Formula & Space group & System & Method & Remark & Seebeck coefficient S at T = 600 K and doping concentration 1e+21 cm⁻³ [μV K⁻¹] \\
\hline
BiInS2 & C2/c & electrons & r2SCAN+SOC & The undoped crystal's own electrons and holes change the coefficient by 10 μV/K or more up to 10²¹ per cm³ at 300 K, up to 10²¹ at 600 K and up to 10²¹ at 900 K, and the second set's often at heavier doping and lower temperature too. Those values hang on the overlap, and on giving electrons and holes the same relaxation time. r2SCAN can close a real gap. HSE06 gives these bands no gap & -1 \\